[rev-vdW-DF2] Al(CH3)F* on Al-terminated RuAl(100): minimum adsorbate–surface Al–Ru distance = 2.44 Å, shortest bond from adsorbate Al to surface Al = 2.68 Å, minimum adsorbate–surface F–Al distance = 1.90 Å, r(Al–C) within the adsorbate = 1.96 Å, r(C–H) within the adsorbate = 1.10 Å, r(Al–F) within the adsorbate = 1.84 Å